Calculated properties

aqueous [Zr(CH4N2O)(OH)4(H2O)] complex, distorted octahedral, singlet, ligand bound by 1 carbonyl O; ligand, in any protonation state: urea
functional: B3LYP-D4/C-PCM with no outer waters
bond length from Zr to the ligand's carbonyl O: 2.290 Å
length of the shortest Zr–OH bond: 2.029 Å
largest Zr–O(hydroxido) bond distance: 2.043 Å
distance between zirconium and the coordinated water oxygen: 2.372 Å